Compound	Case	Functional	Remark	Initial-state contribution to the Ga 1s binding energy shift from the average over Ga atoms in the defect-free film [eV]	Initial-state gallium 1s core-electron binding energy minus that of the same atom without the defect [eV]
In-Ga-Zn oxide (amorphous, 2:1:2 metal atomic ratio)	Ga atom (bonded to 4 O; 2.90 Å from the defect) at interstitial H (charge +1; as a hydroxyl; nearest metals In at 2.5 Å, Zn at 2.7 Å, In at 2.8 Å, Ga at 2.9 Å and In at 3.1 Å)	r2SCAN	not checked against measurements; a learned potential made the glass; without the cell's charged background, about 0.2 eV higher per unit of positive charge; with the core hole its sign may differ	0.21	0.08